When Ge (Fd-3m) with Te on 0.463% of the Ge sites (2.0×10²⁰ cm⁻³) (periodic array of neutral dopants, at the undoped r2SCAN lattice, no spin-orbit coupling, conduction band edge taken at L) is calculated with TASK on r2SCAN geometries (remark: not checked against measurements; the band edge that is followed isn't the host's outermost in this method), the theoretical undoped host band gap is 0.785 eV.
When gaseous Os(OH)2⁻ (quartet, anion of: dihydroxoosmium) is calculated with B2GP-PLYP-D3(BJ)//ωB97X-D3(BJ) (remark: the doublet is spin-contaminated, so the true gap may differ much), the electronic energy of the S = 1/2 state relative to the S = 3/2 state is 0.48 eV.
When fluorite CoSi<sub>2</sub> Σ11 (113)[1-10] STGB containing Ru substituted for Co (2.13 at/nm² of solute) is calculated with PBEsol + Landauer transport (remark: the same calculation in r2SCAN missed its lab check on pure metals' clean boundaries; may not be converged), the impurity-induced excess boundary resistance (resistance × area) is -0.31 fΩ m², the resistance–area product (RA) is 1.56 fΩ m², the 1 − T̄ (T̄ = mean electron transmission probability) is 55.9 % and the areal Landauer conductance is 0.3573 ×10¹⁵ S/m².
We ran transition-state theory on optB88-vdW//r2SCAN+rVV10 on HfCl4 adsorbed on a full inhibitor layer of butanethiol (bound by BuSH → C4H9S* + ½ H2; 6.1 per nm²) on bare Co(0001) surface (A = 1.47 nm², P = 10 Pa) (remark: not checked against measurements; with estimated vibrations) and found that its log10(θ) at adsorption-desorption equilibrium for the intact molecule, 250 °C, reactions ignored is -9.6.
We ran PBEsol on SrTiO<sub>3</sub> (perovskite, 8 f.u.) with Y-for-Ti substitution (×1) and interstitial H (×1) (lowest-energy configuration found, zero stress, space group P1, pseudocubic axes with a ≤ b ≤ c) (remark: not checked against measurements; omits the quantum motion that keeps real SrTiO3 non-polar; includes local shifts around the defects) and found that its average polar displacement of Ti along a is 0.067 angstrom, its average polar displacement of Ti along b is 0.042 angstrom and its average Ti polar off-centering along c is 0.147 angstrom.
When a wurtzite ZnO (10-10) slab model (space group P63mc, 6 cation layers, no substrate) (2×1 cell, with 1 × (O replaced by 2 Cl) on each face per 34 Å² cell) is calculated with r2SCAN+rVV10 (remark: not checked against measurements; the k-mesh can miss a band edge), the electron affinity measured from the bulk E<sub>C</sub> to the mean of the two surface vacuum levels is 5.96 eV.
When alpha-Al<sub>11</sub>La<sub>3</sub> (r2SCAN-optimized geometry with lattice parameters a < b < c) is calculated with PBEsol + Boltzmann transport with a constant mean free path (remark: the same calculation in r2SCAN missed its lab check; the mean Hall coefficient's sign depends on the scattering that is assumed), the ordinary low-field Hall coefficient R<sub>H</sub> for B ∥ a at 295 K (negative for electrons) is -4.70 ×10⁻¹⁰ m³/C, the normal Hall coefficient at 295 K (low field along b, negative for n-type conduction) is -1.26 ×10⁻¹⁰ m³/C, the low-field ordinary R<sub>H</sub> (295 K, H ∥ c) is -1.06 ×10⁻¹⁰ m³/C and the directional mean of the ordinary Hall coefficient for ω<sub>cτ</sub> ≪ 1 at 295 K (R<sub>H</sub> < 0 for electrons) is -2.34 ×10⁻¹⁰ m³/C.
We ran LAK on r2SCAN geometries on a Zn atom (bonded to 4 O at 1.86 to 2.17 Å) in amorphous In-Zn-O with In:Zn = 2:1 (pristine, quenched model 2) (remark: such values missed their lab check; a learned potential made the glass) and found that its C_Q(⁶⁷Zn) is 44.3 MHz.
When the initial uptake of tricarbonyl(trimethylenemethane)ruthenium after the inhibitor butanal (100 Pa; a layer with a one-molecule gap in each cell wherever it stays) on bare Ru(0001) versus hydroxylated monoclinic ZrO<sub>2</sub>(-111), with 4.5 bridging OH per nm² (precursor pressure of 10 Pa) is calculated with transition-state theory on optB88-vdW//r2SCAN+rVV10 (no better than guessing on published processes) (remark: r2SCAN+rVV10 missed its lab check on sticking probabilities; first steps on ideal surfaces, not a film's selectivity; the limits are for a further step that takes 1 s or no time; this approach missed its lab check on selectivity; uptake on Ru(0001) is rough; uptake on ZrO2 is rough), the lower bound on the uptake rate on Ru(0001) relative to that on ZrO<sub>2</sub> at 150 °C, as log10 is 1.8, the lower bound on the uptake rate on Ru(0001) relative to that on ZrO<sub>2</sub> at 250 °C, as log10 is 1.7, the lower bound on the uptake rate on Ru(0001) relative to that on ZrO<sub>2</sub> at 350 °C, as log10 is 1.6, the upper limit of the log10 uptake-rate ratio Ru(0001)/ZrO<sub>2</sub> at 150 °C is 5.9, the upper limit of the log10 uptake-rate ratio Ru(0001)/ZrO<sub>2</sub> at 250 °C is 7.3 and the upper limit of the log10 uptake-rate ratio Ru(0001)/ZrO<sub>2</sub> at 350 °C is 6.6.
We ran r2SCAN+rVV10 on the reaction B-N + NH3 → B-NH2 + H-N of one molecule with one B-N bond in sp²-hybridized amorphous BN (attack on B bonded to 3 N, cleaving one typical 1.47 Å bond to N that links 3 B, at 110° and 122° to that bond) (remark: the glass is a bond-switching model; other bonds change too) and found that its change in zero-point energy on forming the prereaction complex from the gas-phase molecule and the empty glass is 0.16 eV.
We ran DD-PBE0 on HSE06 geometries on C on O's site next to interstitial H in α-Al2O3 [R-3c] (charge 0, spin 1/2, about C1 symmetry, nucleus: Al with 5 O at 1.84 to 2.03 Å, 1 C at 1.97 Å and 1 H at 2.11 Å, 1.97 Å from the atom with the most spin) and found that its e²qQ/h of ²⁷Al is -8.68 MHz and its N↑ − N↓ in the atom's Voronoi cell is 0.034 electrons.
We ran r2SCAN+rVV10 on the reaction [C2H3O2]* + Hf(MeCp)2Me2 → Me* + [C2H3O2]Hf(MeCp)2Me* (Hf(MeCp)2Me2 = dimethylbis(methylcyclopentadienyl)hafnium) at a full inhibitor layer of acetic acid (bound by AcOH + OH* → C2H3O2* + H2O; 6.7 per nm²) on amorphous HfO<sub>2</sub> film surface with an areal OH density of 6.7/nm² (1.19 nm² surface unit cell) (remark: not checked against measurements; from a constrained structure, not a true saddle; one patch of a glass that a learned potential made) and found that its apparent activation energy relative to the separated reactants is 1.22 eV and its reaction barrier from the adsorbed state is 2.06 eV.
When the reaction O-H* + Hf(NMe2)4 → O-Hf(NMe2)3* + HNMe2 (with further changes of bonds; Hf(NMe2)4 = tetrakis(dimethylamido)hafnium) on amorphous Si<sub>2</sub>N<sub>2</sub>O (1.7 NH<sub>2</sub>/nm², 3.4 OH/nm², 3.4 NH/nm²) (1.18 nm² surface unit cell) is calculated with rev-vdW-DF2//r2SCAN+rVV10 (remark: not checked against measurements; its edge-sharing tetrahedra may be unusually reactive; one patch of a glass that a learned potential made; the slab has a lower form), the ΔE<sub>r</sub> for non-interacting reactants going to non-interacting products, with the surface annealed is -1.59 eV.
We ran HSE06 on a Si dangling bond (backed by two Si and one Ge) with N in place of the Si near the interface of HfO2/SiO2 on Si0.75Ge0.25(001) strained to Si (0.5 Å inside Si<sub>0.75</sub>Ge<sub>0.25</sub> from interface 1, the top Si<sub>0.75</sub>Ge<sub>0.25</sub> (001) surface capped by SiO<sub>2</sub>) (remark: one site in one model; one charge is only metastable; this method missed its lab check) and found that its E(0/-1) − E<sub>V</sub>, with E<sub>V</sub> of Si<sub>0.75</sub>Ge<sub>0.25</sub> is 1.00 eV and its E(-1/-2) − E<sub>V</sub>, with E<sub>V</sub> of Si<sub>0.75</sub>Ge<sub>0.25</sub> is 1.10 eV.
We ran PBEsol on a SrTiO<sub>3</sub>/CaTiO<sub>3</sub> superlattice (perovskite structure, (111) orientation) (cation planes per layer: 2 and 2 alternating, stress: 0, space group: P1, axes: pseudocubic, a ≤ b ≤ c) (remark: not checked against measurements; functionals disagree on whether it's polar; omits the quantum motion that keeps real SrTiO3 non-polar) and found that its average polar displacement of Ti along a is 0.013 angstrom, its average polar displacement of Ti along b is 0.031 angstrom and its average Ti polar off-centering along c is 0.035 angstrom.
We ran r2SCAN+rVV10//rev-vdW-DF2 on CH<sub>3</sub>CH(CH<sub>3</sub>)NCH<sub>2</sub> adsorbed on the Ni/Si-terminated NiSi(111) surface (remark: the same calculation in rev-vdW-DF2 missed its lab check on binding energies) and found that its harmonic-oscillator adsorption free energy at 10 Pa, 200 °C is -1.36 eV, its harmonic-oscillator adsorption free energy at 10 Pa, 300 °C is -1.07 eV and its harmonic-oscillator adsorption free energy at 10 Pa, 400 °C is -0.78 eV.
We ran r2SCAN+rVV10//rev-vdW-DF2 on Cl atom transfer from adsorbed Al(CH<sub>3</sub>)<sub>3</sub>Cl to the Al-terminated Al<sub>3</sub>Ta(110) surface, leaving Al(CH<sub>3</sub>)<sub>3</sub>* (remark: the same calculation in rev-vdW-DF2 missed its lab check; only an estimate, as no saddle converged) and found that its intrinsic activation energy of the surface step, from the adsorbed reactant is 0.40 eV.
We ran RPBE on rescaled r2SCAN geometries on cleavage through a sheet of Ca on Al sites in the (111) plane of Al [Fm-3m] (3.63 Ca per nm² or 1 per 4 primitive cells of the plane, neutral cell, cut between atomic planes 2.30 Å apart) (remark: not checked against measurements) and found that its rigid ΔW<sub>sep</sub> per Ca atom (doped minus pure crystal) is -0.34 eV, its rigid-block cohesive strength estimated at the separation of maximum traction in r2SCAN is 9.48 GPa and its relative change in maximum cleavage stress with respect to the pristine crystal, estimated at the separation where the r²SCAN traction peaks is -12.3 %.
When a top Cu atom (originally bonded to 3 I) carrying 1 CO on CuI surface with (110) orientation (surface unit cell of 1.52 nm²) is calculated with r2SCAN+rVV10, the atoms-in-molecules (AIM) Bader charge of Cu is 0.52 e, the combined Bader charge of the ligands is -0.11 e, the outward displacement Δz of the copper atom is 0.84 angstrom, the length of the shortest bond between Cu and a surface atom is 2.63 angstrom and the number of surface atoms still bonded to the Cu atom is 3.
We ran CCSD(T)//PBE0-D3(BJ) on the gas-phase reaction GeH3(SiH3) → GeH2 + SiH4 (remark: the same calculation in ωB97M-V missed its lab check; the saddle lies below the separated products) and found that its Δ‡H at 298 K (one step) is 151.3 kJ/mol.
We ran rev-vdW-DF2 on the reaction Al(Me-amd)I2* → AlI2* + Me-amd* on Al-terminated θ-CuAl2(001) (Me-amd: N,N'-dimethylacetamidinate) (remark: this method puts whole depositions too far uphill) and found that its reaction energy relative to isolated adsorbed species, without coadsorbate interactions is 0.00 eV.
When substitutional F at the O site in a-InGaZnO with In:Ga:Zn = 1:4:1 (in place of an O atom that had three Ga neighbors at 1.90, 1.90 and 1.92 Å, Fermi level at the bottom of the conduction band, with 1/2 F<sub>2</sub> and 1/2 O<sub>2</sub> as references) is calculated with r2SCAN (remark: a learned potential made the glass; not checked against measurements; one site in one model; may include the glass's own relaxation), the E<sub>f</sub> (q = +1) is -0.13 eV.
When an isolated neutral Zr–Ag atom pair (b = 0 trajectory on the lowest electronic state found, as a function of relative translational energy) is calculated with scalar-relativistic PBE0 (remark: not checked against measurements), the turning-point distance for a collision energy of 1 eV is 2.051 angstrom, the turning-point distance for a collision energy of 3 eV is 1.915 angstrom, the turning-point distance for a collision energy of 10 eV is 1.680 angstrom, the turning-point distance for a collision energy of 30 eV is 1.429 angstrom, the turning-point distance for a collision energy of 100 eV is 1.153 angstrom and the turning-point distance for a collision energy of 300 eV is 0.918 angstrom.
We ran DLPNO-CCSD(T)/CBS//B3LYP-D4 plus ωB97M-V/SMD solvation on the aqueous cleavage of the Ge-H bond of GeH(GeH3)2-H (a cluster model of germanium) by F⁻ (no further explicit waters, etchant at 1 mol/L, direct path with no adduct) (remark: this method missed its lab check; with so few waters the separated reactants lie too high, so the etchant seems too reactive) and found that its free energy of the pre-reaction complex with respect to the isolated reactants at 25 °C is 16.7 kJ/mol and its Gibbs free energy change from the separated reactants to the product complex at 25 °C is 122.2 kJ/mol.
We ran r2SCAN molecular dynamics on one impact of a neutral 25 eV Ar atom on Br-Si(100)(2×1) with one Si-Br bond on each dimer atom (incident along the normal, on a line that passes 0.53 Å from Si 2.5 Å below the top and 1.39 Å from Si 3.8 Å below the top, slab at 0 K, depths below the host's highest atom, negative above it) (remark: one trajectory, not a mean) and found that its E<sub>kin</sub>,proj(t = 37.9 fs) is 22.61 eV, its E<sub>kin</sub>,proj(t = 44.1 fs) is 22.91 eV, its E<sub>kin</sub>,proj(t = 64.2 fs) is 6.80 eV, its E<sub>kin</sub>,proj(t = 86.2 fs) is 2.09 eV, its E<sub>kin</sub>,proj(t = 239.2 fs) is 1.18 eV and its E<sub>kin</sub>,proj(t = 356.8 fs) is 3.64 eV.
We ran HSE06 on r2SCAN geometries on an H atom (of a hydroxyl; nearest O at 1.018 and 1.52 Å; its O has Zn at 2.03 Å (which has 4 O), In at 2.16 Å (5 O)) at interstitial H (charge -1; as a hydroxyl; nearest metals Zn at 2.3 Å, In at 2.6 Å, In at 2.8 Å, Zn at 2.9 Å and In at 2.9 Å) in amorphous In-Ga-Zn oxide (In:Ga:Zn = 5:1:6) (remark: such values missed their lab check, which had only other elements; a learned potential made the glass; it may ionize in a larger cell; metals trap two of the electrons, and in HSE06 such forms are almost never as stable as charge +1) and found that its quadrupolar coupling C_Q(²H) is 0.153 MHz and its asymmetry η<sub>Q</sub> of the quadrupole coupling tensor is 0.02.
We ran dielectric-dependent range-separated hybrid r2SCAN on interstitial nickel within the layer of free-standing single-layer 1T-PtSe<sub>2</sub> and found that its stable charge state at midgap Fermi level is 0.00 e, its most positive stable charge state is 1 e and its q<sub>min</sub> (stable charge states) is -1 e.
We ran r2SCAN+rVV10 on polar orthorhombic HfO<sub>2</sub> (space group 29) with cation-site Pb at 3.12% and compensating O vacancies on 1.56% of the O sublattice (unstressed, disorder represented by a single Hf<sub>31</sub>PbO<sub>63</sub> quasirandom cell) (remark: not checked against measurements) and found that its mean optical dielectric constant is 4.80.
When polar orthorhombic (Pca21) Hf0.5Zr0.5O2 with Cd on 9.38% of the cation sites and compensating vacancies on 4.69% of the O sites (stress-free, one quasi-random Zr15Hf14Cd3O61 cell) is calculated with r2SCAN+rVV10 (remark: the polar phase is strongly distorted; a more distorted form of the stress-free polar phase is lower), the average Born effective charge of Cd is 2.55 e, the average Born effective charge of Hf is 5.19 e, the average Born effective charge of Zr is 5.31 e and the average Born effective charge of O is -2.62 e.
We ran r2SCAN-D4/SMD//B3LYP-D4 on the aqueous oxidation of the Ge-Ge bond of GeH2(GeH3)-GeH3 (a cluster model of germanium) by H2O2 with NH3 (3 further explicit waters, etchant at 1 mol/L, its parts already together, one-step oxidation) (remark: this method missed its lab check; the change with temperature is unreliable; ωB97M-V's barriers for Ge and SiGe are far above those from measured etch rates) and found that its log₁₀(k<sub>TST</sub>/s⁻¹) per bond (80 °C, [preassociated etchant] = 1 M) is -3.9.
When the step CH<sub>3</sub>CH<sub>2</sub>OH* + F* → CH<sub>3</sub>CH<sub>2</sub>O* + HF* on Mo(110) with a preadsorbed F coverage of 10.7 nm⁻² (1.12 nm² surface supercell) is calculated with RPBE//rev-vdW-DF2 (remark: the layer rearranges into a higher form than its reference, and a lower one may exist; the layer has a lower arrangement that the search missed), the activation energy relative to the separately adsorbed reactants is 0.95 eV.
We ran rev-vdW-DF2 on Br atom transfer from adsorbed SiBr<sub>2</sub>I to the Si-terminated Mo<sub>5</sub>Si<sub>3</sub>(110) surface, leaving SiBrI* (remark: this method missed its lab check; the saddle has no imaginary mode on a rigid slab) and found that its intrinsic activation energy of the surface step, from the adsorbed reactant is 0.39 eV.